We ran r²SCAN on Hf5Hg3Re3 (I4mm, #107) and found that its V/N is 19 Å³/atom.
When NbPtSn (F-43m, #216) is calculated with r²SCAN, the V/N is 21 Å³/atom.